Calculated properties

1. monoclinic BiMnNaSe3 [#11]: r2SCAN+rVV10 mean Bader basin volume (Na) 10.4 Å³, mean Bader basin volume (Bi) 24.0 Å³, mean Bader basin volume (Mn) 14.2 Å³, mean Bader basin volume (Se) 36.7 Å³